{"formula": "thermal ALD of RuAl on Al-terminated RuAl(100) from Ru(EtCp)2, then AlH3(N(CH3)3)", "case": "doses: 10 Pa for 2 s then 100 Pa for 10 s, with 5 s purges", "xc": "a mean-field microkinetic model on rev-vdW-DF2 (worse than guessing on published processes)", "remark": "this model missed its lab check; depends on steps whose barriers are unknown; the model has no sink for the precursor's carbon, so any that stays limits growth; the cycles deposit an excess of the co-reactant's metal; the co-reactant alone keeps depositing its own metal", "net Al growth per cycle (200 °C) [atoms/nm²]": 14, "net Ru growth per cycle (200 °C) [atoms/nm²]": 0.00, "net Al growth per cycle (300 °C) [atoms/nm²]": 2600, "net Ru growth per cycle (300 °C) [atoms/nm²]": 0.00, "net Al growth per cycle (400 °C) [atoms/nm²]": 120000, "net Ru growth per cycle (400 °C) [atoms/nm²]": 0.0052}
{"formula": "thermal ALD of RhAl on Al/Rh-terminated RhAl(110) from RhF6, then Al(CH3)3", "case": "doses: 10 Pa for 2 s then 100 Pa for 10 s, with 5 s purges", "xc": "a mean-field microkinetic model on rev-vdW-DF2 (worse than guessing on published processes)", "remark": "this model missed its lab check; saturation is unsure, as dense layers rebuild the surface; by-products leave only because the model's crowding weakens their binding; self-limited growth, off the film's composition, with solid C favoured", "net Al growth per cycle (300 °C) [atoms/nm²]": 0.00, "net Rh growth per cycle (300 °C) [atoms/nm²]": 2.0}
{"formula": "thermal ALD of NiAl on Al/Ni-terminated NiAl(110) from Ni(Me-amd)2, then Al(CH3)3, then H2", "case": "doses: 10 Pa for 2 s then 100 Pa for 10 s then 100 Pa for 10 s, with 5 s purges, Me-amd: N,N'-dimethylacetamidinate", "xc": "a mean-field microkinetic model on RPBE//rev-vdW-DF2 (worse than guessing on published processes)", "remark": "this model missed its lab check; growth from the precursor alone may be false; the precursor already loosens a ligand as it lands; the model has no sink for the precursor's carbon, so any that stays limits growth; no growth of NiAl, with solid C favoured; that may be false, as this functional puts deposition too far uphill; not yet steady", "net Al growth per cycle (100 °C) [atoms/nm²]": 0.00, "net Ni growth per cycle (100 °C) [atoms/nm²]": 0.081}
{"formula": "thermal ALD of CuAl2 on Al-terminated θ-CuAl2(001) from Cu(acac)2, then Al(C2H5)3", "case": "doses: 10 Pa for 2 s then 100 Pa for 10 s, with 5 s purges, acac: acetylacetonate", "xc": "a mean-field microkinetic model on optB88-vdW//rev-vdW-DF2 (worse than guessing on published processes)", "remark": "this model missed its lab check; the precursor already loosens a ligand as it lands; the model has no sink for the precursor's carbon, so any that stays limits growth; saturation is unsure, as dense layers rebuild the surface; no growth of CuAl2, with solid Al2O3 favoured; that may be false, as this functional puts deposition too far uphill; not yet steady", "net Al growth per cycle (100 °C) [atoms/nm²]": 0.00, "net Cu growth per cycle (100 °C) [atoms/nm²]": 0.00}
{"formula": "thermal ALD of IrAl on Al/Ir-terminated IrAl(110) from Ir(Me-amd)(CO)2, then Al(CH3CH(CH2)CH3)3", "case": "doses: 10 Pa for 2 s then 100 Pa for 10 s, with 5 s purges, Me-amd: N,N'-dimethylacetamidinate", "xc": "a mean-field microkinetic model on optB88-vdW//rev-vdW-DF2 (worse than guessing on published processes)", "remark": "this model missed its lab check; growth from the precursor alone may be false; the precursor already loosens a ligand as it lands; the model has no sink for the precursor's carbon, so any that stays limits growth; unlimited, CVD-like growth from an endless supply of gas, off the film's composition, with solid C favoured", "net Al growth per cycle (200 °C) [atoms/nm²]": 0.039, "net Ir growth per cycle (200 °C) [atoms/nm²]": 17, "net Al growth per cycle (300 °C) [atoms/nm²]": 8.3, "net Ir growth per cycle (300 °C) [atoms/nm²]": 210}
{"formula": "TiAl thermal ALD recipe (substrate: Al-terminated γ-TiAl(110), pulse order: TiCl4, Al(CH3)2Cl, H2)", "case": "doses: 10 Pa for 2 s then 100 Pa for 10 s then 100 Pa for 10 s, with 5 s purges", "xc": "a mean-field microkinetic model on rev-vdW-DF2 (worse than guessing on published processes)", "remark": "this model missed its lab check; saturation is unsure, as dense layers rebuild the surface; no growth of TiAl, with solid TiC favoured; that may be false, as this functional puts deposition too far uphill; the outcome rests on a by-product's vapour pressure, which is very unsure", "net Al growth per cycle (200 °C) [atoms/nm²]": 0.00, "net Ti growth per cycle (200 °C) [atoms/nm²]": 0.00}